Computed values

rhombohedral Ca₄S₃(112̄0) [R3̄m, no. 166], 9.9 Å film; HSEsol; density of states within about 0.2 eV of the Fermi level: 0.223 states/eV per atom
orthorhombic LaRhSi₂(0 0 1) [Cmcm, no. 63], 4.2 Å film; HSE06 hybrid DFT (remark: doubtful: it includes the strain energy of another functional's geometry); surface energy: 1.42 J/m²
triclinic Mg₂MnI₃Br₃ [P1, no. 1]; r2SCAN+rVV10; volume: 30.7 Å³ per atom
orthorhombic ZrSnTe₄(1 1 0) [Imma, no. 74], 5.6 Å film; HSEsol (remark: doubtful: this k-mesh is coarse for a metal); work function: 4.99 eV
trigonal HfZrTa₂Te₈ [P3̄m1, no. 164]; r2SCAN+D3(BJ); density of states within about 0.4 eV of the Fermi level: 0.433 states/eV per atom
trigonal LaAlGe₂ [P3̄m1, no. 164]; PBEsol+SOC; density of states within about 0.4 eV of the Fermi level: 0.359 states/eV per atom
Ti4Ru5Al [P4/mmm]; vdW-DF3-opt1; density of states within about 0.2 eV of the Fermi level: 0.278 states/eV per atom
K2HfH6 [P-62m], Rb substituting for K, 25% Rb; HSE06 hybrid DFT; lattice constant a: 6.419 Å; lattice constant c: 3.280 Å; mean distance from the doped site to its 9 nearest neighbours: 2.776 Å; change in volume per atom: 2.802 %